Simulation summary

- HfZrN2 (P-6m2), C substituting for N, 12.5% C: v2-sregTM density of states within about 0.4 eV of the Fermi energy 0.244 states/eV per atom
- RbAgS3 (No. 15): DFT-PBEsol CBM effective mass 0.42 m0
- Y4FeGe8 (Pmm2), neutral Ge vacancy (site 4 of 8), 26-atom cell: DFT-PBEsol density of states within about 0.4 eV of the Fermi energy 0.569 states/eV per atom, near-EF spin polarization -6.84 %, cell spin magnetic moment 1.636 μB, largest local magnetic moment (spin contribution) 0.755 μB
- ScZr4N5 (No. 87), (110) face, thickness t = 5.1 Å: DFT-PBEsol density of states within about 0.2 eV of the Fermi energy 0.273 states/eV per atom
- antiperovskite Ca3TlN, neutral native Ca interstitial, 40-atom cell, chemical potentials of the pure elements: DFT (LDA) (remark: doubtful: it includes the strain energy of another functional's geometry) formation enthalpy 1.57 eV
- Ti3CuZn2 (P4/mmm), (110) surface, 3.9 Å film: DFT-r2SCAN work function φ 3.84 eV
- Y2TaNbSe8 (No. 5): AM05 (remark: doubtful: it includes the strain energy of another functional's geometry) ΔE_mix vs. C2/c YNbSe4 and C2/c YTaSe4 -0.174 meV/atom
- TiAl2 (No. 194), (10-10) face, thickness t = 8.8 Å: BEEF-vdW (remark: doubtful: it includes the strain energy of another functional's geometry) surface energy σ 1.64 J m⁻²
- NbTi2C3 (P-3m1), (10-10) surface, 13.3 Å film: HSEsol (remark: doubtful: it includes the strain energy of another functional's geometry) surface energy σ 4.09 J m⁻²
- Sr2NiCu3Si2 (No. 156), (11-20) face, thickness t = 10.2 Å: DFT-r2SCAN density of states within about 0.2 eV of the Fermi energy 0.444 states/eV per atom
- Pd2Se3 (No. 167), S incorporated on the Se sublattice, sublattice concentration 1/24: TM (remark: doubtful: it includes the strain energy of another functional's geometry) ΔE_sub 0.07 eV
- La2AgCu3As4 (No. 115): SOGGA density of states within about 0.4 eV of the Fermi energy 0.227 states/eV per atom
- BaPtAuBiSb (No. 11), (010) face, thickness t = 4.8 Å: DFT-HSE06 (remark: doubtful: it includes the strain energy of another functional's geometry) surface energy σ 0.51 J m⁻²
- HfNb3Ag4Ge8 (No. 107): DFT-r2SCAN density of states within about 0.4 eV of the Fermi energy 0.283 states/eV per atom, ΔE_mix vs. P4/nmm HfAgGe2 and P4/nmm NbAgGe2 -1.805 meV/atom
- In2Al3P4Sb (No. 160): DFT-HSE06 E_form -0.42 eV atom⁻¹
- La2PdO2 (No. 139): DFT (LDA) CBM effective mass 0.58 m0
- ZrTiFe2Ir2Al2 (P-4m2), Pt substituting for Fe, 1 in 8: DFT-PBEsol (remark: doubtful) ΔE_sub -0.38 eV
- Sc4Cu2ZnAl (R-3m), (11-20) surface, 4.6 Å film: DFT-PBEsol calculated energy gap 0.00 eV
- Fe6CoPt (No. 47), Ru incorporated on the Co sublattice, sublattice concentration 1/4: DFT-r2SCAN density of states within about 0.4 eV of the Fermi energy 0.515 states/eV per atom, near-EF spin polarization -45.12 %, cell spin magnetic moment 77.05 μB, largest local magnetic moment (spin contribution) 3.094 μB
- Ni3CoPt2 (Pm): PET-OMat-S (machine-learned potential) shear modulus (VRH average) 87.76 GPa, Hill Young's modulus EH 229.6 GPa, maximum phonon frequency at Γ (simulation cell) 258.8 1/cm, ΔE_mix vs. P2/m NiPt and P2/m NiCo -7.782 meV/atom, νH 0.308, vL (polycrystal) 4.799 km s⁻¹
- LaGd3Cd12 (No. 187): MACE-MPA-0 (machine-learned potential) bulk modulus B 43 GPa
- Co4NiIn5 (No. 123), (110) face, thickness t = 4.4 Å: DFT-r2SCAN work function φ 4.30 eV
- Zr3RuZn2 (No. 164), (10-10) face, thickness t = 12.0 Å: DFT-HSE06 work function φ 3.84 eV
- Hg2Zn3S5 (No. 44), (100) face, thickness t = 5.9 Å: HISS+SOC VBM depth below vacuum 6.83 eV
- Sc5Bi4Te (No. 87): DFT-HSE06 calculated energy gap 0.00 eV
- T′-phase La2CuO4, Pb incorporated on the Cu sublattice, sublattice concentration 1/5: DFT-r2SCAN ΔE_sub -0.10 eV
- TaW2Mo8 (No. 12): EAM (force field) bulk modulus B 280 GPa
- Al6PAs3Sb2 (P3m1), neutral Al vacancy (site 6 of 6), 48-atom cell, from the pure elements: DFT-r2SCAN (remark: doubtful) formation enthalpy 2.44 eV
- Cs2HgSnTe4 (I-42m): DFT-HSE06 a 9.275 Å, c 7.630 Å, crystal density 5.543 g cm⁻³, ⟨dNN⟩ 3.048 Å, minimum nearest-neighbour distance 2.771 Å
- InAl3N4 (No. 38), neutral Al-on-In antisite defect, 32-atom cell, chemical potentials of the pure elements: DFT-HSE06 (remark: doubtful: it includes the strain energy of another functional's geometry) formation enthalpy -3.69 eV
- Ti3CoPd2 (No. 123), neutral Co vacancy, calculated in a cell of 24 atoms: DFT-PBEsol density of states within about 0.4 eV of the Fermi energy 1.183 states/eV per atom, near-EF spin polarization 0.99 %, largest local magnetic moment (spin contribution) 0.316 μB
- Ta2CN (No. 164), neutral C vacancy, calculated in a cell of 32 atoms: DFT-r2SCAN density of states within about 0.4 eV of the Fermi energy 0.398 states/eV per atom